Calculated properties

With rSCAN, we obtain for PdNi (R$\bar{3}$m) (remark: doubtful: it includes the strain energy of another functional's geometry) an energy relative to the C2/m structure of 23.32 meV/atom. Calculations on paraelectric LiNbO$_3$ with DFT (r2SCAN) (remark: doubtful: it includes the strain energy of another functional's geometry) yield an energy relative to the C2/m structure of -30.48 meV/atom. Calculations on AlTaO$_4$ (Cmmm) with DFT (PBEsol) (remark: doubtful: it includes the strain energy of another functional's geometry) yield an energy relative to the C2/m structure of 44.61 meV/atom. Calculations on Ta$_2$S$_5$ (Pbam) with DFT (r2SCAN) yield an energy relative to the C2/m structure of -3.72 meV/atom. Calculations on corundum-type Ga$_2$O$_3$ with r²SCAN+D4 yield an energy relative to the C2/m structure of 10.09 meV/atom. With SCAN, we obtain for baddeleyite-type HfO$_2$ (remark: doubtful: it includes the strain energy of another functional's geometry) an energy relative to the C2/m structure of -76.88 meV/atom. Calculations on PbBi (R$\bar{3}$m) with TPSS (remark: doubtful: it includes the strain energy of another functional's geometry) yield an energy relative to the C2/m structure of -100.5 meV/atom. Calculations on Ta$_2$O$_5$ (Pbam) with DFT (PBE) (remark: doubtful: it includes the strain energy of another functional's geometry) yield an energy relative to the C2/m structure of -29.87 meV/atom. Calculations on ordered Mg$_{0.5}$Zn$_{0.5}$O (R$\bar{3}$m) with r²SCAN+D4 yield an energy relative to the C2/m structure of 2.52 meV/atom. With PET-OMat-S+D3(BJ) (machine-learned potential), we obtain for CuAu-ordered Ga$_{0.5}$Al$_{0.5}$N (P$\bar{4}$m2) an energy relative to the C2/m structure of -171.6 meV/atom. Calculations on ordered Zr$_{0.5}$Ti$_{0.5}$N (P4/mmm) with MACE-MPA-0 (machine-learned potential) yield an energy relative to the C2/m structure of 19.79 meV/atom. Calculations on LuInO$_3$ (Pnma) with SevenNet-0 (machine-learned potential) yield an energy relative to the C2/m structure of 8.08 meV/atom. Calculations on MgAg$_2$ (P6$_3$/mmc) with EAM (force field) yield an energy relative to the C2/m structure of 31.73 meV/atom. With DFT (LDA), we obtain for LN-type ZnTiO$_3$ (remark: doubtful: it includes the strain energy of another functional's geometry) an energy relative to the C2/m structure of -97.23 meV/atom. Calculations on orthorhombic perovskite MgTiO$_3$ with DFT (PBEsol) yield an energy relative to the C2/m structure of -14.98 meV/atom. With AM05, we obtain for Li$_2$FeCoO$_4$ (R$\bar{3}$m) (remark: doubtful: it includes the strain energy of another functional's geometry) an energy relative to the C2/m structure of -42.33 meV/atom.